Calculated properties

We ran PBEsol on In2Ga3Al2P7 in R3m (+1.5% uniaxial strain along [1-100]) and found that its harmonic average of the effective mass of holes over crystal directions is 0.271 mₑ, its strain energy is 1.679 meV/atom and its σ_uniaxial (tensile > 0) is 1.705 GPa.
We ran TASK on orthorhombic Al3Ga4Sb2As5 in Imm2 and found that its harmonic average of the effective mass of holes over crystal directions is 0.221 mₑ.